When the aqueous reaction H2O + Te(GeH3)(GeH2OH) → TeH(GeH3) + GeH2(OH)2 (undissociated molecules at 1 mol/L in pure water, no explicit solvent) is calculated with DLPNO-CCSD(T)/CBS//B3LYP-D4 plus ωB97M-V/SMD solvation (remark: checked against only a few measurements), the Gibbs free energy of reaction at 25 °C is 22.8 kJ mol⁻¹. When a single Au adatom on a monolayer of Au adopting the in-plane lattice of W(110) is calculated with transition-state theory on PBEsol with r2SCAN+rVV10's prefactor (remark: not checked against measurements; the added element's arrangement is assumed; the prefactor is assumed, and may be tenfold off), the surface exchange rate per path for the adatom at 25 °C is 0.00068 s⁻¹, the surface exchange rate per path for the adatom at 100 °C is 0.76 s⁻¹, the surface exchange rate per path for the adatom at 250 °C is 2300 s⁻¹ and the surface exchange rate per path for the adatom at 400 °C is 190000 s⁻¹. When Mg in place of one Rh atom 1.2 Å below the Rh(110) surface is calculated with r2SCAN+rVV10 on rescaled rev-vdW-DF2 geometries (remark: the same calculation in rev-vdW-DF2 missed its lab check on pure metals), the ΔE_sub (Mg from Mg(s), Rh to Rh(s)) is -1.07 eV and the E_seg (vs. equivalent site 5.2 Å deep, negative when this site is preferred) is -0.24 eV. When β-Si3N4(0001) with 6.0 NH2 and 6.0 NH per nm², after replacing 6.0 NH2 per nm² by Cl (1.50 nm² cell) is calculated with RPBE//r2SCAN+rVV10, the change in the vacuum level from the unmodified surface, with potentials aligned deep in the slab is 2.20 eV. We ran r2SCAN-D4//ωB97X-D3(BJ) on the gas-phase oxidative addition MoCp2 + Si2H6 → Mo(SiH3)2Cp2 (remark: the same calculation in ωB97M-V missed its lab check on activation energies) and found that its activation enthalpy at 298 K relative to the separated reactants on the triplet surface is 30.9 kJ mol⁻¹. We ran B2GP-PLYP-D3(BJ)//ωB97X-D3(BJ) on the gas-phase dissociative electron attachment e⁻ + Si(OMe)3(O2CH) → Si(OMe)3 + O2CH⁻ (remark: not checked against measurements) and found that its thermodynamic energy threshold E_thr at 0 K is 2.02 eV. We ran HSE on Sn incorporated on the Se sublattice (Sn_Se) in 2H-molybdenum(IV) selenide (P63/mmc, hexagonal) and found that its zero-phonon line for electron capture in charge state 0 is 0.80 eV, its relaxation energy for electron capture in charge state 0 is 0.13 eV, its mean energy of the phonons coupled to electron capture by a center of charge 0 is 22 meV, its lower bound to the Huang-Rhys S factor for electron capture at a centre in charge state 0 is 5.7, its classical CC-diagram barrier to nonradiative electron trapping by a defect of charge 0 is 0.89 eV and its photoluminescence peak energy for radiative recombination of a conduction-band electron with the defect in charge state 0 is 0.67 eV. We ran PBE0-D3(BJ)//ωB97X-D3(BJ) on the gas-phase dissociative ionization e⁻ + IrCp(CO)(PH3) → IrCp(PH3) + CO⁺ + 2 e⁻ (remark: not checked against measurements) and found that its thermodynamic energy threshold E_thr at 0 K is 17.18 eV. We ran LDA on antipolar orthorhombic (Pbca) HfO2 with Gd on 3.12% of the cation sites and F on 1.56% of the anion sites (stress-free, one quasi-random Hf31GdO63F cell) (remark: not checked against measurements) and found that its energy relative to the polar orthorhombic Pca2_1 phase is -17.1 meV per formula unit. When Si(CH3)(CHCH2)(a) → SiCH3(a) + CH2CH(a) on the copper (111) surface is calculated with rev-vdW-DF2 (remark: not checked against measurements), the ΔrE for separately adsorbed species is 0.65 eV. We ran ωB97X-D3(BJ) on gaseous BH2(OEt) (name: ethoxyborane) and found that its charge on the B atom from Hirshfeld population analysis (HPA) is 0.19 e, its Hirshfeld charge per terminal H on the central B atom is -0.06 e and its partial charge of the coordinated ethoxy group in the Hirshfeld scheme is -0.06 e. We ran r2SCAN+rVV10 on one Bi atom on free-standing monolayer 1H-WS2 with two S vacancies, one in each face and as close as they can be (remark: not checked against measurements) and found that its Eb for penetration through the sheet, from the landing site is 5.33 eV. When the reaction CH2CHCH2O* → CH2CHCH2* + O* on Ru(0001) is calculated with harmonic transition-state theory on r2SCAN+rVV10//rev-vdW-DF2 (remark: the same calculation in rev-vdW-DF2 missed its lab check on barriers), the log10 of the forward rate coefficient in s⁻¹ at 200 °C is 6.3, the log10 of the forward rate coefficient in s⁻¹ at 300 °C is 7.6, the log10 of the forward rate coefficient in s⁻¹ at 400 °C is 8.5 and the 300 °C reverse rate constant per site at unit coverages, log10(k/s⁻¹) is -3.1. When interstitial H near the interface of amorphous Al2O3 on amorphous InGaZn4O7 (3.9 Å into the amorphous Al2O3 from interface 1, bonded to 1 O at charge +1, bonded to 2 Al at charge -1) is calculated with HSE (remark: one site in one model; this method missed its lab check), the Fermi-contact term A_iso for H-1, atom of highest spin density, q = 0 is 804.9 MHz. When the gas-phase dissociation HfCl3I⁺ → HfCl3 + I⁺ is calculated with ωB97M-V//ωB97X-D3(BJ) (remark: not checked against measurements; includes a large, rough spin-orbit shift), the 0 K dissociation energy is 4.07 eV. We ran HISS on F on O's site in amorphous In-Ga-Zn oxide (In:Ga:Zn = 1:1:2) (at an O site originally bonded to In at 2.04 Å, Zn at 2.07 Å, Zn at 2.10 Å, In at 2.17 Å) (remark: a learned potential made the glass; not checked against measurements; one site in one model) and found that its incorporation energy of ½F2 into the O vacancy (initial charge 0, final charge +1, Fermi energy at the CBM, negative if exothermic) is -3.69 eV and its incorporation energy of ½F2 into the O vacancy (initial charge +2, final charge +1, Fermi energy at the CBM, negative if exothermic) is -5.75 eV.